DFT results

A chromium dopant on a hafnium site (Cr_Hf) in monoclinic hafnium dioxide (P21/c, no. 14) (charge -1, 3 unpaired electrons) was studied in PBEsol, where its distance from Cr to O (the 4th nearest O) equals 2.07 Å, its stretching force constant between Cr and O (the 4th nearest O) equals 1.2 eV/Å², its distance from Cr to O (the 5th nearest O) equals 2.14 Å, its stretching force constant between Cr and O (the 5th nearest O) equals -0.2 eV/Å², its distance from Cr to O (the 6th nearest O) equals 2.20 Å and its stretching force constant between Cr and O (the 6th nearest O) equals -1.3 eV/Å².